rev-vdW-DF2 run on Cu substituting for one Ti atom at a depth of 5.1 Å in Si/Ti-terminated TiSi(210), axes labelled so that b < c < a (remark: this method missed its lab check on pure metals) finished: E_sub (Cu replacing Ti, solid Cu and Ti as references) = 2.86 eV
BEEF-vdW on rescaled rev-vdW-DF2 geometries run on single Ru_Si substitution in the top atomic plane of the Si-terminated (021) surface of C49-TiSi₂, a < c < b setting, Ru displaced off-site (remark: the same calculation in rev-vdW-DF2 missed its lab check on pure metals; the real surface would probably be partly covered by its own adatoms) finished: E_sub (Ru replacing Si, solid Ru and Si as references) = 0.98 eV, segregation energy relative to the equivalent site 5.4 Å below the surface (negative if this site is favored) = -0.18 eV
BEEF-vdW on rescaled rev-vdW-DF2 geometries run on substitutional Si at a lattice site 5.2 Å below the ferromagnetic Ni(100) surface (remark: the same calculation in rev-vdW-DF2 missed its lab check on pure metals) finished: E_sub (Si from Si(s), Ni to FM Ni(s)) = -1.52 eV
rev-vdW-DF2 run on H in place of one Si atom 5.6 Å below the Si-terminated ZrSi2(021) surface, axes c < a < b, H sits at the side of the vacancy, whose formation is included (remark: this method missed its lab check on pure metals) finished: E_f(H_Si) with μ_H = ½ E(H₂, g) and μ_Si from bulk Si = 1.59 eV
r2SCAN+rVV10 on rescaled rev-vdW-DF2 geometries run on Mg in place of one Co atom in the top plane of the Co/Si-terminated CoSi2(110) surface, Mg relaxes off the site (remark: the same calculation in rev-vdW-DF2 missed its lab check on pure metals) finished: E_sub (Mg from Mg(s), Co to FM Co(s)) = 0.41 eV, segregation energy relative to the equivalent site 3.8 Å below the surface (negative if this site is favored) = -2.83 eV
RPBE on rescaled rev-vdW-DF2 geometries run on Mn in place of one Mo atom in the top plane of the Mo(111) surface (remark: the same calculation in rev-vdW-DF2 missed its lab check on pure metals) finished: Mn-for-Mo replacement energy relative to a single Mn atom in vacuum and solid Mo = -3.38 eV, segregation energy relative to the equivalent site 5.2 Å below the surface (negative if this site is favored) = -0.72 eV
BEEF-vdW on rescaled rev-vdW-DF2 geometries run on Rh_Si in tetragonal MoSi₂(110) (Mo/Si termination, site depth 4.5 Å) (remark: the same calculation in rev-vdW-DF2 missed its lab check on pure metals) finished: E_sub (Rh replacing Si, solid Rh and Si as references) = 2.52 eV
RPBE on rescaled rev-vdW-DF2 geometries run on Ge substituting for one Si atom at a depth of 5.1 Å in Si/Ti-terminated Ti₅Si₃(0001) (remark: the same calculation in rev-vdW-DF2 missed its lab check on pure metals; run without spin, though it may be magnetic) finished: E_sub (Ge replacing Si, solid Ge and Si as references) = 0.24 eV
r2SCAN+rVV10 on rescaled rev-vdW-DF2 geometries run on Ru(101̄1) slab with a single Sn-for-Ru substitution at 0.3 Å depth (remark: the same calculation in rev-vdW-DF2 missed its lab check on pure metals) finished: substitutional defect formation energy with chemical potentials from solid α-Sn and solid Ru = -1.64 eV, segregation energy relative to the equivalent site 4.4 Å below the surface (negative if this site is favored) = -2.32 eV
BEEF-vdW on rescaled rev-vdW-DF2 geometries run on Ir substituting for one Ru atom in the top layer of the Al/Ru-terminated RuAl(110) surface (remark: the same calculation in rev-vdW-DF2 missed its lab check on pure metals) finished: E_sub (Ir replacing Ru, solid Ir and Ru as references) = -0.78 eV, segregation energy relative to the equivalent site 4.2 Å below the surface (negative if this site is favored) = 0.02 eV
rev-vdW-DF2 run on S in place of one N atom in the top plane of the N-terminated ε-TaN(10-11) surface (remark: this method missed its lab check on pure metals) finished: substitution energy (S taken from gaseous H2S minus H2, N returned to gaseous NH3 minus 3/2 H2) = -1.04 eV, segregation energy relative to the equivalent site 4.8 Å below the surface (negative if this site is favored) = -3.82 eV
rev-vdW-DF2 run on substitutional Rh replacing one Ti atom at a depth of 0.2 Å beneath the TiN(100) surface (remark: this method missed its lab check on pure metals) finished: E_sub (Rh replacing Ti, solid Rh and Ti as references) = 4.69 eV, segregation energy relative to the equivalent site 4.2 Å below the surface (negative if this site is favored) = -1.10 eV